DFT results

Compound & Case & Functional & Remark & ω$_{min}$ of the optical phonons at Γ (24-atom cell, nonanalytic term excluded) [cm-1] & Frequency of the hardest optical Γ mode in the 24-atom cell with no LO-TO correction [cm-1] \\
\hline
Sc/Sb co-substituted rutile TiO$_2$ (2 Sc and 2 Sb per 8 f.u., each replacing one Ti) & minimum-energy configuration among those examined, no residual stress, sp. gr. C2/m & PBEsol & not checked against measurements & 98 & 777 \\